With DFT-r2SCAN, we obtain for Ac2MgTiO6 (R-3, No. 148) a formation energy per atom of -3.6 eV/atom.

With r2SCAN+rVV10, we obtain for Ag6Au2Te3S (C2) a formation energy per atom of -0.1 eV/atom.

With r2SCAN+U, we obtain for MnGaO2(BO3) (P21/c) a formation energy per atom of -2.2 eV/atom.

With r2SCAN+rVV10, we obtain for Ru3Bi5 (Cmce, No. 64) a formation energy per atom of 0.1 eV/atom.

With r2SCAN+rVV10, we obtain for BiZn2RhO5 (Cm, No. 8) a formation energy per atom of -1.3 eV/atom.

With r2SCAN+U, we obtain for Li2Cr2[BO2(OH)]3(BO3) (P1, No. 1) a formation energy per atom of -2.1 eV/atom.

Calculations on AlGe3N5 (Pmn21) with DFT-r2SCAN yield a formation energy per atom of -0.4 eV/atom.

Calculations on Hf2Zr2Mn6InGa (P-3m1) with DFT-r2SCAN yield a formation energy per atom of -0.2 eV/atom.

Calculations on CaPbSb2O8 (P-1, No. 2) with DFT-r2SCAN yield a formation energy per atom of -1.7 eV/atom.

With DFT-r2SCAN, we obtain for Tl6Ba6Hf4IrTa7O36 (R-3m, No. 166) a formation energy per atom of -2.9 eV/atom.

Calculations on NiPd5Hg4 (P4/mmm, No. 123) with DFT-r2SCAN yield a formation energy per atom of -0.2 eV/atom.

With DFT-r2SCAN, we obtain for La2YCuO5 (P31m, No. 157) a formation energy per atom of -3.2 eV/atom.

With DFT-r2SCAN, we obtain for W2CuSn (P4/nmm) a formation energy per atom of 0.3 eV/atom.

Calculations on Y2Zn2O5 (C2/c, No. 15) with DFT-r2SCAN yield a formation energy per atom of -2.7 eV/atom.

With DFT-r2SCAN, we obtain for Be11CN6 (R3) a formation energy per atom of -1.0 eV/atom.

With r2SCAN+rVV10, we obtain for Ti3S4F (P1, No. 1) a formation energy per atom of -2.0 eV/atom.